We ran optB86b-vdW on r2SCAN geometries on dissolved Re in MoC [P-6m2] (rich limits set by the pure elements or spontaneous vacancies, ignoring other compounds) (remark: the same calculation in r2SCAN missed its lab check; this route is in doubt) and found that its Mo-rich equilibrium activation enthalpy of diffusion via V_Mo, with its most stable site as the zero of energy is 9.35 eV and its C-rich equilibrium activation enthalpy of diffusion via V_Mo, with its most stable site as the zero of energy is 8.90 eV.